Calculated properties

Si3C, (11-20) film, about 8 Å thick; r²SCAN; vacuum work function: 4.8 eV
Ir₂P, (111) film, ~10 Å thick, outermost Ir replaced by Ni; r²SCAN; vacuum work function: 4.4 eV
FeNiSi₄ in R-3m, (11-20) facet, 3.8 Å thin film; PBEsol (remark: doubtful); vacuum work function: 4.7 eV
MnBi, (10-10) film, about 11 Å thick, with As for the outermost Bi; PBEsol; vacuum work function: 4.6 eV
NbWS2Se2, sheet, under +1.6% of biaxial strain in its plane; PBEsol (remark: doubtful); vacuum work function: 5.5 eV
CoCuAl₂ in Pmn2₁, (100) facet, 4.1 Å thin film; PBE; vacuum work function: 4.6 eV
HfTe₂ in P6₃mc, sheet, 3L; vdW-DF-C09; vacuum work function: 4.8 eV
TiNbSi₄ in F222, (110) facet, 4.1 Å thin film; PBEsol; vacuum work function: 4.2 eV
In₄TeSeS₂, neutral In-site vacancy (V(In)) (next to 1 In, 1 S and 2 Te) in a sheet, supercell size: 32 atoms; PBE+D3(BJ) (remark: doubtful); vacuum work function: 5.4 eV
TiSnSSe₃ in Pm, sheet, 3L; r2SCAN+SOC; vacuum work function: 5.9 eV
AlBCO in P3m1, sheet, 5L; LDA (remark: doubtful); vacuum work function: 3.4 eV
ordered CoGe₀.₅Si₀.₅ in C2/m, (100) facet, 5.8 Å thin film; PBE; vacuum work function: 4.4 eV